amorphous InGaZnO4, O atom (bonded to 2 Ga and 1 Zn; 3.85 Å from the defect) at interstitial H (charge +1; as a hydroxyl; nearest metals Ga at 2.5 Å, Ga at 2.6 Å, In at 2.6 Å, Ga at 2.9 Å and Zn at 3.1 Å) | DFT-r2SCAN (remark: not checked against measurements; a learned potential made the glass; without the cell's charged background, about 0.2 eV higher per unit of positive charge; with the core hole its sign may differ) | initial-state O 1s core-level shift (CLS) from the mean O binding energy in the defect-free film: 0.28 eV | ΔEB(O 1s, initial state) with respect to the same site in the defect-free cell: 0.23 eV